Simulation summary

Calculations on a single nickel adatom at an A-type step, with its square microfacet, on Ir(111) with transition-state theory on r2SCAN+rVV10 (remark: this method missed its lab check on barriers; functionals disagree on its spin) yield a rate per path of hopping on the terrace (25 °C) of 2.3e+08 s⁻¹, a rate per path of hopping on the terrace (100 °C) of 1.5e+09 s⁻¹, a rate per path of hopping on the terrace (250 °C) of 1.3e+10 s⁻¹ and a rate per path of hopping on the terrace (400 °C) of 4.4e+10 s⁻¹.
Calculations on an isolated Pd adatom at a close-packed step edge of V(110) with transition-state theory on RPBE with PBEsol's prefactor (remark: the same calculation in r2SCAN+rVV10 missed its lab check on barriers; the program warned about an electronic state) yield a rate per path of hopping on the terrace (25 °C) of 4.4e+06 s⁻¹, a rate per path of hopping on the terrace (100 °C) of 5.9e+07 s⁻¹, a rate per path of hopping on the terrace (250 °C) of 1.1e+09 s⁻¹ and a rate per path of hopping on the terrace (400 °C) of 5.7e+09 s⁻¹.
Calculations on a single chromium adatom at an A-type step, with its square microfacet, on Au(111) with transition-state theory on RPBE with r2SCAN+rVV10's prefactor (remark: the same calculation in r2SCAN+rVV10 missed its lab check on barriers) yield a rate per path of hopping on the terrace (25 °C) of 2.9e+10 s⁻¹.
With transition-state theory on RPBE with PBEsol's prefactor, we obtain for a single magnesium adatom at an A-type step, with its square microfacet, on Pd(111) (remark: the same calculation in r2SCAN+rVV10 missed its lab check on barriers; the slab's magnetism may be an artefact; only a scale, as the barrier is under 3 kT) a rate per path of hopping on the terrace (25 °C) of 1.8e+11 s⁻¹, a rate per path of hopping on the terrace (100 °C) of 3.2e+11 s⁻¹, a rate per path of hopping on the terrace (250 °C) of 6e+11 s⁻¹ and a rate per path of hopping on the terrace (400 °C) of 8.6e+11 s⁻¹.
Calculations on a single silver adatom at an A-type step, with its square microfacet, on Pt(111) with transition-state theory on PBEsol (remark: the same calculation in r2SCAN+rVV10 missed its lab check on barriers; only a scale, as the barrier is under 3 kT) yield a rate per path of hopping on the terrace (250 °C) of 8.5e+10 s⁻¹ and a rate per path of hopping on the terrace (400 °C) of 1.6e+11 s⁻¹.
Calculations on a single Cu adatom at a B step (with a triangular microfacet) of Os(0001) with transition-state theory on r2SCAN+rVV10 (remark: this method missed its lab check on barriers) yield a rate per path of hopping on the terrace (25 °C) of 3e+09 s⁻¹, a rate per path of hopping on the terrace (100 °C) of 1.1e+10 s⁻¹ and a rate per path of hopping on the terrace (250 °C) of 5.2e+10 s⁻¹.
Calculations on a single Au adatom at a close-packed step of Al(100) with transition-state theory on RPBE with r2SCAN+rVV10's prefactor (remark: the same calculation in r2SCAN+rVV10 missed its lab check on barriers) yield a rate per path of hopping on the terrace (25 °C) of 25 s⁻¹, a rate per path of hopping on the terrace (100 °C) of 4100 s⁻¹, a rate per path of hopping on the terrace (250 °C) of 1.4e+06 s⁻¹ and a rate per path of hopping on the terrace (400 °C) of 3.5e+07 s⁻¹.
With transition-state theory on r2SCAN+rVV10 with PBEsol's prefactor, we obtain for an adsorbed Ru monomer at a type-B step (triangular microfacet) on Hf(0001) (remark: this method missed its lab check on barriers; the adatom is metastable, as it's lower once it enters or rearranges the surface; the slab's magnetism may be an artefact) a rate per path of hopping on the terrace (25 °C) of 1.8e+09 s⁻¹, a rate per path of hopping on the terrace (100 °C) of 8.2e+09 s⁻¹, a rate per path of hopping on the terrace (250 °C) of 4.6e+10 s⁻¹ and a rate per path of hopping on the terrace (400 °C) of 1.2e+11 s⁻¹.
Calculations on a single zirconium adatom at an A-type step, with its square microfacet, on Rh(111) with transition-state theory on PBEsol (remark: the same calculation in r2SCAN+rVV10 missed its lab check on barriers) yield a rate per path of hopping on the terrace (25 °C) of 2.4e+07 s⁻¹, a rate per path of hopping on the terrace (100 °C) of 2.4e+08 s⁻¹, a rate per path of hopping on the terrace (250 °C) of 3.3e+09 s⁻¹ and a rate per path of hopping on the terrace (400 °C) of 1.4e+10 s⁻¹.
Calculations on a single hafnium adatom at an A-type step, with its square microfacet, on Ag(111) with transition-state theory on r2SCAN+rVV10 (remark: this method missed its lab check on barriers; the adatom is metastable, as it's lower once it enters or rearranges the surface) yield a rate per path of hopping on the terrace (25 °C) of 5.6e+10 s⁻¹.
With transition-state theory on PBEsol with r2SCAN+rVV10's prefactor, we obtain for a single tantalum adatom at an A-type step, with its square microfacet, on Re(0001) (remark: the same calculation in r2SCAN+rVV10 missed its lab check on barriers) a rate per path of hopping on the terrace (25 °C) of 4.3e+06 s⁻¹, a rate per path of hopping on the terrace (100 °C) of 6e+07 s⁻¹, a rate per path of hopping on the terrace (250 °C) of 1.2e+09 s⁻¹ and a rate per path of hopping on the terrace (400 °C) of 6.2e+09 s⁻¹.
Calculations on an adsorbed Au monomer at a type-B step (triangular microfacet) on Ru(0001) with transition-state theory on PBEsol (remark: the same calculation in r2SCAN+rVV10 missed its lab check on barriers; only a scale, as the barrier is under 3 kT) yield a rate per path of hopping on the terrace (250 °C) of 6.8e+10 s⁻¹ and a rate per path of hopping on the terrace (400 °C) of 1.3e+11 s⁻¹.